DFT results

bare monoclinic ZrO2(-111), surface Zr atom (bonded to 6 O, and to C of the adsorbate; 0.9 Å below the adsorbate-free surface's top heavy atom) beside intact adsorbed ZnEt2, coverage 0.75 per nm² / HSE06 ΔSCF on r²SCAN+rVV10 geometries (remark: its lab check passed, but had no case like this; less sure for a transition metal in a compound) / zirconium 3d5/2 core-electron binding energy shift (ΔCEBE) from the same level in the substrate -0.02 eV
α-cristobalite SiO₂(101) slab terminated by 2.4 Me3SiO and 2.4 OH groups per nm² of surface, Zr atom (in a molecule with no bond to the surface; bonded to 3 N and 5 C) of intact adsorbed ZrCp(NMe2)3, coverage 0.61 × 10¹⁴ cm⁻² / HSE06 ΔSCF on r²SCAN+rVV10 geometries (remark: not checked against measurements; one of several forms of this termination; less sure for a transition metal in a compound) / Zr 3d5/2 core-level binding-energy shift relative to Zr bonded to 3 N and 5 C in gaseous ZrCp(NMe2)3 -0.73 eV